Computed values

## Ta (Im-3m), B trapped at a vacancy, vacancies in equilibrium, under 1 bar each of B2H6 and H2, if no compound forms
RPBE on rescaled r2SCAN geometries results
remark: not checked against measurements
log10 of the boron solubility (atoms per host atom) at 100 °C: -16.7
log10 of the boron solubility (atoms per host atom) at 400 °C: -6.1

## Ta2C (P-3m1), interstitial B, under 1 bar each of B2H6 and H2, if no compound forms
RPBE on rescaled r2SCAN geometries results
remark: not checked against measurements; beyond the dilute limit, so only a formal value
log10 of the boron solubility (atoms per host atom) at 100 °C: 3.6
log10 of the boron solubility (atoms per host atom) at 400 °C: 4.1
log10 of the boron solubility (atoms per host atom) at 800 °C: 4.5